Computed values

Crystal & Case & Theory & Remark & V_O filling energy per ½F2 (charge 0 vacant, +1 occupied, εF at the CBM, negative if energy is released) [eV] & V_O filling energy per ½F2 (charge +2 vacant, +1 occupied, εF at the CBM, negative if energy is released) [eV] \\
\hline
single F-for-O substitution in amorphous-phase InGaZnO4 & at an O site originally bonded to Ga at 1.89 Å, Ga at 1.89 Å, In at 2.20 Å & HISS & a learned potential made the glass; not checked against measurements; one site in one model & -4.77 & -4.68 \\
O-site F dopant in amorphous InGaZnO (In/Ga/Zn = 1/1/2) & at an O site originally bonded to Ga at 1.83 Å, Zn at 1.95 Å, Zn at 1.97 Å, Zn at 2.05 Å & HSE06 hybrid DFT & a learned potential made the glass; not checked against measurements; one site in one model & -4.07 & -4.88 \\